Task: estimate the HSE06 result for W incorporated on the Zr sublattice (W_Zr) in ZrAgZn₂ [P4/mmm, #123] (1 in 8).
Answer: electronic density of states near the Fermi level (within about 0.4 eV) 0.405 states/eV per atom

Task: estimate the HSE06 result for Mo substituting for Ti in NiTi [Pnma] (1 in 16).
Answer: electronic density of states near the Fermi level (within about 0.4 eV) 0.534 states/eV per atom

Q: What does HISS give for a neutral La monovacancy (V_La) in a sheet of LaTe₂S (32-atom cell)?
A: The electronic density of states near the Fermi level (within about 0.4 eV) is 0.230 states/eV per atom.

Task: estimate the HSE12 result for Y₈IrZn₂ [P1̄, #2].
Answer: electronic density of states near the Fermi level (within about 0.4 eV) 0.501 states/eV per atom

Q: What does PBEsol give for Nb₂Ni₂GeSi [P4mm, #99]?
A: The electronic density of states near the Fermi level (within about 0.4 eV) is 0.701 states/eV per atom.

Q: What does HSE06 give for Ni incorporated on the Pd sublattice (Ni_Pd) in CsCl-type PdAl (1 in 16)?
A: The electronic density of states near the Fermi level (within about 0.4 eV) is 0.283 states/eV per atom.

Task: estimate the WC result for Ba₂AuSb [P4/mmm, #123].
Answer: electronic density of states near the Fermi level (within about 0.4 eV) 0.395 states/eV per atom

Q: What does r2SCAN give for Nb₄Ir₃Rh [Pmmm, #47]?
A: The electronic density of states near the Fermi level (within about 0.4 eV) is 0.780 states/eV per atom.

Q: What does WC give for neutral antisite In on the Al sublattice (In_Al) (next to 11 Al and 1 In) in InAl₈ [I4/mmm, #139] (27-atom cell) (remark: doubtful)?
A: The electronic density of states near the Fermi level (within about 0.4 eV) is 0.437 states/eV per atom.

Q: What does PBEsol give for Pb incorporated on the Sn sublattice (Pb_Sn) (8-fold site) in YMn₆Ga₂Sn₄ [P6/mmm, #191] (1 in 12)?
A: The electronic density of states near the Fermi level (within about 0.4 eV) is 0.776 states/eV per atom, the spin polarization around the Fermi energy is -8.90 %, the net magnetic moment of the simulation cell (spin only) is 37.79 μ_B and the largest local magnetic moment (spin contribution) is 2.332 μ_B.

Task: estimate the LDA result for HfAu₈ [I4/mmm, #139].
Answer: electronic density of states near the Fermi level (within about 0.4 eV) 0.477 states/eV per atom

Q: What does r2SCAN give for Sc₂Pd₅Au₅ [C2/m, #12]?
A: The electronic density of states near the Fermi level (within about 0.4 eV) is 0.301 states/eV per atom.